{"compound": "TiSn2PtS8", "space_group": "P2/m", "system": "neutral H interstitial, 24-atom cell", "method": "r²SCAN+D3(BJ)-ATM+SOC", "DOS within ~0.4 eV of EF [states/eV per atom]": 0.141}
{"compound": "cubic intermetallic Ca₂AuGa", "space_group": "Fm3̄m", "method": "PBEsol", "DOS within ~0.4 eV of EF [states/eV per atom]": 0.571}
{"compound": "Zr5Cu2Al", "space_group": "C2/m", "system": "Ga substituting for Al, 1 in 4", "method": "r²SCAN+SOC", "DOS within ~0.4 eV of EF [states/eV per atom]": 0.815}
{"compound": "Ni6InSb", "space_group": "P-6m2", "system": "neutral Sb-on-Ni antisite (site 1 of 2), 24-atom cell", "method": "HSE06", "DOS within ~0.4 eV of EF [states/eV per atom]": 0.430}
{"compound": "cubic intermetallic Ca₃Cu₄Ga₄", "space_group": "I4̄3m", "system": "Pt substituting for Cu, 1 in 16", "method": "PBEsol", "DOS within ~0.4 eV of EF [states/eV per atom]": 0.459}
{"compound": "delta-Al₃Ni₂", "method": "GAM", "DOS within ~0.4 eV of EF [states/eV per atom]": 0.314}
{"compound": "PtSeTe", "space_group": "P3m1", "method": "rev-vdW-DF2", "DOS within ~0.4 eV of EF [states/eV per atom]": 0.357}
{"compound": "Pd5In", "space_group": "R32", "system": "neutral B interstitial, 24-atom cell", "method": "HISS", "DOS within ~0.4 eV of EF [states/eV per atom]": 0.315}
{"compound": "Hf2CrB6", "space_group": "P-31m", "system": "Ti substituting for Hf, 1 in 6", "method": "PBEsol", "DOS within ~0.4 eV of EF [states/eV per atom]": 0.277, "spin polarization around the Fermi energy [%]": 35.38, "total spin magnetic moment of the cell [μ_B]": 5.494, "highest spin magnetic moment among all atomic sites [μ_B]": 1.719}
{"compound": "trigonal TaSn₂Pt₂Se₁₀ (tantalum tin platinum selenide)", "space_group": "P3̄m1", "method": "rev-vdW-DF2", "DOS within ~0.4 eV of EF [states/eV per atom]": 0.229}
{"compound": "tetragonal yttrium dicarbide", "system": "Gd substituting for Y, 1 in 8", "method": "PBEsol", "DOS within ~0.4 eV of EF [states/eV per atom]": 0.270, "spin polarization around the Fermi energy [%]": -5.63, "total spin magnetic moment of the cell [μ_B]": 6.869, "highest spin magnetic moment among all atomic sites [μ_B]": 6.791}
{"compound": "G-phase Al₁₂Mn", "system": "Pd substituting for Al, 1 in 24", "method": "rev-vdW-DF2", "DOS within ~0.4 eV of EF [states/eV per atom]": 0.379}
{"compound": "MAX-phase CGaV₂", "system": "Fe substituting for vanadium, 25% Fe", "method": "r²SCAN", "DOS within ~0.4 eV of EF [states/eV per atom]": 0.481, "spin polarization around the Fermi energy [%]": -24.75, "total spin magnetic moment of the cell [μ_B]": 1.838, "highest spin magnetic moment among all atomic sites [μ_B]": 1.949}
{"compound": "trigonal Ba₃Sc₂TaO₉ (barium scandium tantalum oxide)", "space_group": "P3̄m1", "system": "neutral Sc vacancy, 30-atom cell", "method": "HSE06", "DOS within ~0.4 eV of EF [states/eV per atom]": 0.586}
{"compound": "tetragonal Ca₂InBiN (calcium indium bismuth nitride)", "space_group": "P4/mmm", "system": "neutral antisite Ca on the In sublattice, 30-atom cell", "method": "HSE06", "DOS within ~0.4 eV of EF [states/eV per atom]": 0.137}
{"compound": "trigonal diniobium carbide", "space_group": "P3̄m1", "system": "Sn substituting for Nb, 1 in 18", "method": "PBEsol", "DOS within ~0.4 eV of EF [states/eV per atom]": 0.464}